DFT results

crystal; symmetry; functional; result
TiAu2Zn3; C2/m, no. 12; r2SCAN; "occupation n_3d per Ti atom 3.2; EF-referenced center of mass of the occupied Ti 3d partial DOS -1.77 eV; occupation n_5d per Au atom 9.7; EF-referenced center of mass of the occupied Au 5d partial DOS -5.41 eV; occupation n_3d per Zn atom 10; EF-referenced center of mass of the occupied Zn 3d partial DOS -7.67 eV"
ScZr2Ru5Si2; P4/mbm, no. 127; r2SCAN; "occupation n_3d per Sc atom 1.8; EF-referenced center of mass of the occupied Sc 3d partial DOS -1.77 eV; occupation n_4d per Zr atom 2.8; EF-referenced center of mass of the occupied Zr 4d partial DOS -2.28 eV; occupation n_4d per Ru atom 7.5; EF-referenced center of mass of the occupied Ru 4d partial DOS -2.38 eV"
CaLaPt8B2; P6/mmm; r2SCAN; "occupation n_2p per B atom 2.6; EF-referenced center of mass of the occupied B 2p partial DOS -5.39 eV"
FePd4ZnGa2; P4/mmm, no. 123; r2SCAN; "occupation n_4s per Ga atom 1.2; EF-referenced center of mass of the occupied Ga 4s partial DOS -7.43 eV; occupation n_4p per Ga atom 2.5; EF-referenced center of mass of the occupied Ga 4p partial DOS -3.92 eV"
CsAgSb2Cl8; P-1; r2SCAN+rVV10; "occupation n_5p per Sb atom 2.1; occupation n_3p per Cl atom 5.5; centroid of the occupied Cl 3p PDOS (E_VBM = 0) -2.59 eV"
Sr2Ag2Ga; C2/m, no. 12; r2SCAN; "occupation n_4d per Ag atom 9.9; EF-referenced center of mass of the occupied Ag 4d partial DOS -5.05 eV; occupation n_4s per Ga atom 1.6; EF-referenced center of mass of the occupied Ga 4s partial DOS -6.04 eV; occupation n_4p per Ga atom 2.9; EF-referenced center of mass of the occupied Ga 4p partial DOS -1.88 eV"
CoPtGe4; R-3m, no. 166; r2SCAN; "occupation n_4p per Ge atom 2.6; EF-referenced center of mass of the occupied Ge 4p partial DOS -4.30 eV"
Cu6Au2Al; C2/m, no. 12; r2SCAN; "occupation n_3d per Cu atom 9.8; EF-referenced center of mass of the occupied Cu 3d partial DOS -2.98 eV; occupation n_5d per Au atom 9.7; EF-referenced center of mass of the occupied Au 5d partial DOS -5.29 eV; occupation n_3p per Al atom 2.6; EF-referenced center of mass of the occupied Al 3p partial DOS -4.62 eV"
C10H14CuN2O6Se; P-1, no. 2; r2SCAN+rVV10; "occupation n_2p per C atom 2.7; centroid of the occupied C 2p PDOS (E_VBM = 0) -5.36 eV; occupation n_2p per O atom 5.0; centroid of the occupied O 2p PDOS (E_VBM = 0) -3.56 eV; occupation n_4p per Se atom 2.2; centroid of the occupied Se 4p PDOS (E_VBM = 0) -4.95 eV"
Sr2InGaSe5; Cmc21; r2SCAN+rVV10; "occupation n_5s per In atom 1.0; centroid of the occupied In 5s PDOS (E_VBM = 0) -5.55 eV; occupation n_5p per In atom 1.6; occupation n_4s per Ga atom 1.0; centroid of the occupied Ga 4s PDOS (E_VBM = 0) -6.87 eV; occupation n_4p per Ga atom 1.8"
LiPbGaF6; P312; r2SCAN; "occupation n_4p per Ga atom 0.6; centroid of the occupied Ga 4p PDOS (E_VBM = 0) -4.09 eV; occupation n_2p per F atom 5.6; centroid of the occupied F 2p PDOS (E_VBM = 0) -2.74 eV"
MnAu6Zn2; C2/m, no. 12; r2SCAN; "occupation n_3d per Mn atom 5.5; EF-referenced center of mass of the occupied Mn 3d partial DOS -3.52 eV; occupation n_5d per Au atom 9.8; EF-referenced center of mass of the occupied Au 5d partial DOS -4.74 eV; occupation n_3d per Zn atom 10; EF-referenced center of mass of the occupied Zn 3d partial DOS -7.73 eV"
Y3Pt4Si4; Immm, no. 71; r2SCAN; "occupation n_4d per Y atom 2.2; EF-referenced center of mass of the occupied Y 4d partial DOS -3.07 eV; occupation n_5d per Pt atom 8.9; EF-referenced center of mass of the occupied Pt 5d partial DOS -4.10 eV; occupation n_3p per Si atom 3.0; EF-referenced center of mass of the occupied Si 3p partial DOS -3.70 eV"
Sr3Mn2TiO9; P-3m1, no. 164; r2SCAN+U; "occupation n_3d per Mn atom 4.8; centroid of the occupied Mn 3d PDOS (E_VBM = 0) -4.22 eV; occupation n_3d per Ti atom 2.0; centroid of the occupied Ti 3d PDOS (E_VBM = 0) -3.54 eV; occupation n_2p per O atom 5.1; centroid of the occupied O 2p PDOS (E_VBM = 0) -2.44 eV"
AlCrTaO6; P42nm, no. 102; r2SCAN+U; "occupation n_3p per Al atom 0.6; centroid of the occupied Al 3p PDOS (E_VBM = 0) -4.69 eV; occupation n_3d per Cr atom 3.9; centroid of the occupied Cr 3d PDOS (E_VBM = 0) -3.19 eV; occupation n_5d per Ta atom 2.3; centroid of the occupied Ta 5d PDOS (E_VBM = 0) -4.51 eV"
BaCu2Ga2; C2/c, no. 15; r2SCAN; "occupation n_5p per Ba atom 6.0; EF-referenced center of mass of the occupied Ba 5p partial DOS -13.90 eV; occupation n_3d per Cu atom 9.7; EF-referenced center of mass of the occupied Cu 3d partial DOS -3.29 eV; occupation n_4s per Ga atom 1.3; EF-referenced center of mass of the occupied Ga 4s partial DOS -6.45 eV"
Ag2CdZn3Ga2S8; P1, no. 1; r2SCAN; "occupation n_4s per Ga atom 0.9; centroid of the occupied Ga 4s PDOS (E_VBM = 0) -8.18 eV; occupation n_4p per Ga atom 1.7; occupation n_3p per S atom 5.0; centroid of the occupied S 3p PDOS (E_VBM = 0) -2.77 eV"
Sr8Pd5Au; I-4, no. 82; r2SCAN; "occupation n_4d per Pd atom 9.8; EF-referenced center of mass of the occupied Pd 4d partial DOS -2.66 eV; occupation n_5d per Au atom 9.9; EF-referenced center of mass of the occupied Au 5d partial DOS -4.79 eV"
FeScO2Cl2; Pmm2; r2SCAN+U+rVV10; "occupation n_3d per Fe atom 5.7; centroid of the occupied Fe 3d PDOS (E_VBM = 0) -5.59 eV; occupation n_3d per Sc atom 1.2; centroid of the occupied Sc 3d PDOS (E_VBM = 0) -2.53 eV; occupation n_2p per O atom 5.1; centroid of the occupied O 2p PDOS (E_VBM = 0) -2.47 eV"
La2Ni4Ga3Ge; P-4m2, no. 115; r2SCAN; "occupation n_4s per Ga atom 1.2; EF-referenced center of mass of the occupied Ga 4s partial DOS -6.63 eV; occupation n_4p per Ga atom 2.3; EF-referenced center of mass of the occupied Ga 4p partial DOS -2.74 eV; occupation n_4s per Ge atom 1.4; EF-referenced center of mass of the occupied Ge 4s partial DOS -8.75 eV"
Sr3Pd3Si2; Pnma, no. 62; r2SCAN; "occupation n_4d per Pd atom 9.5; EF-referenced center of mass of the occupied Pd 4d partial DOS -3.40 eV; occupation n_3p per Si atom 3.4; EF-referenced center of mass of the occupied Si 3p partial DOS -2.69 eV"
Gd3Fe4CmO12; Pm; r2SCAN+U; "Cm 6d PDOS per atom integrated over occupied states 1.2; centre of the filled Cm 6d band with respect to the valence band maximum -3.24 eV; Cm 5f PDOS per atom integrated over occupied states 7.1; centre of the filled Cm 5f band with respect to the valence band maximum -0.75 eV; occupation n_2p per O atom 5.0; centroid of the occupied O 2p PDOS (E_VBM = 0) -2.61 eV"
Sr5In2; Ibam; r2SCAN; "occupation n_5s per In atom 1.6; EF-referenced center of mass of the occupied In 5s partial DOS -4.95 eV; occupation n_5p per In atom 3.8; EF-referenced center of mass of the occupied In 5p partial DOS -0.79 eV"
Fr5Rb3F8; R-3m, no. 166; r2SCAN; "occupation n_4p per Rb atom 6.0; centroid of the occupied Rb 4p PDOS (E_VBM = 0) -7.99 eV; occupation n_2p per F atom 5.8; centroid of the occupied F 2p PDOS (E_VBM = 0) -0.66 eV"